Simulation summary

The reaction Zr(TMEDA)* + 4 F* → Zr vacancy + ZrF4(TMEDA)(g) (TMEDA = tetramethylethylenediamine) at a top Zr atom (originally bonded to 6 F; already out on the surface, 6.4 Å from its lattice site) on fluorinated m-ZrO₂(1̄11) with 18.0 F/nm² (in a rebuilt form of the surface, 1.33 nm² cell) was studied in rev-vdW-DF2//r2SCAN+rVV10 (remark: not checked against measurements; the surface has many rebuilt forms, and lower ones may exist; the surface is metastable, as it has a lower form), where its energy to desorb the etch product equals 2.42 eV.
Within RPBE//r2SCAN+rVV10, the reaction Sc(CH3COO)* + 2 F* → Sc vacancy + ScF2(CH3COO)(g) at a top Sc atom (originally bonded to 5 F) on five-coordinate site of ScF₃(100) (1.62 nm² cell) (remark: not checked against measurements; includes a rearrangement of the surface; the vacancy's form may be peculiar to r2SCAN+rVV10) is found to have an energy to desorb the etch product of 4.59 eV.
The reaction Zr(acnac)2* + 2 F* → ZrF2(acnac)2(g) (acnac = 4-iminopent-2-en-2-olate) at the added Zr atom (originally bonded to 6 F) on β-phase ZrF₄(100) with a single added ZrF₄ unit (1.54 nm² cell) was studied in HSE06-D3(BJ)//r2SCAN+rVV10 (remark: not checked against measurements), where its energy to desorb the etch product equals 3.04 eV.
The reaction Cr(HCOO)3* + 3 H* (on O) → Cr vacancy holding 3 H + Cr(HCOO)3(g) at a top Cr atom (originally bonded to 5 O) on pristine Cr₂O₃(011̄2) surface (1.32 nm² cell) was studied in rev-vdW-DF2//r2SCAN+rVV10 (remark: not checked against measurements; a state may be metastable; the last uptake includes an O atom's return to its site), where its energy to desorb the etch product equals 4.78 eV.
The reaction Ga(NH2)2* + F* → Ga vacancy + GaF(NH2)2(g) at a top Ga atom (originally bonded to 5 F) on five-coordinate site of GaF₃(011̄2) (2.01 nm² cell) was studied in r2SCAN+rVV10 (remark: not checked against measurements; a state may be metastable), where its energy to desorb the etch product equals 5.68 eV.
Within r2SCAN+rVV10, the reaction GaCl3(PEt3)* + 3 H* (on O) → Ga vacancy holding 3 H + GaCl3(PEt3)(g) at a top Ga atom (originally bonded to 3 O) on bare β-Ga2O3(010) (1.37 nm² cell) (remark: not checked against measurements; a state may be metastable; the surface is metastable, as it has a lower form) is found to have an energy to desorb the etch product of 3.24 eV.
Within rev-vdW-DF2//r2SCAN+rVV10, the reaction Al(NH2)2* + F* → Al vacancy + AlF(NH2)2(g) at a top Al atom (originally bonded to 3 F and 3 O) on fluorinated α-Al2O3(0001), with 10.2 F per nm² (in a rebuilt form of the surface, 1.37 nm² cell) (remark: not checked against measurements; the surface has many rebuilt forms, and lower ones may exist) is found to have an energy to desorb the etch product of 5.73 eV.
The reaction Al(CH3COO)2* + F* → AlF(CH3COO)2(g) at the added Al atom (originally bonded to 5 F) on α-AlF3(01-12) with one added AlF3 unit (1.92 nm² cell) was studied in ωB97M-V//r2SCAN+rVV10 (remark: not checked against measurements), where its energy to desorb the etch product equals 4.36 eV.